Compound; Symmetry; Case; Theory; Remark; Formation energy [eV/atom]
InGeI₃; Cmcm; -; DFT (PBEsol); -; -0.54
Na₄CdAs₂; R-3m; -; vdW-DF3-opt1; doubtful: it includes the strain energy of another functional's geometry; -0.39
V₃Ir; Fm-3m; -; DFT (PBEsol); -; -0.42
Hf₃Ti₂Se₈Te₂; Cm; two-dimensional (2D) nanosheet, thickness 1 layer; rVV10; -; -0.98
Cu₂MoWO₇; P-1; -; DFT (r2SCAN); -; -1.70
HfSTe; P3m1; -; r2SCAN+D3(BJ); -; -1.42
Ti₃TaNb₃C₇; R3m; -; r2SCAN+SOC; -; -0.88
BaSnO₃; R-3; -; DFT-LDA; doubtful: it includes the strain energy of another functional's geometry; -2.52
Ca₄Se₃; R-3m; -; SG4; doubtful: it includes the strain energy of another functional's geometry; -1.65
Cu₂ZnGa₂Se₅; Cm; -; MACE-MPA-0 (machine-learned potential); -; -0.53
Fe₆Ga₄Si₅Ge₃; Amm2; -; SevenNet-0 (machine-learned potential); -; -0.27
Ta4Ir; I4/m; -; DFT (PBEsol); -; -0.29
Pb₄SnGeBr₁₂; C2/m; -; r2SCAN-L; doubtful: it includes the strain energy of another functional's geometry; -1.03
ZrPt₆Ag; P4/mmm; -; PET-OMat-S (machine-learned potential); -; -0.55
ordered Sr₁.₅Ca₁.₅Sn₅; C2; -; SevenNet-0 (machine-learned potential); -; -0.58
FeAuSb₄; P2₁/c; -; hybrid DFT (HSE06); doubtful: it includes the strain energy of another functional's geometry; 0.16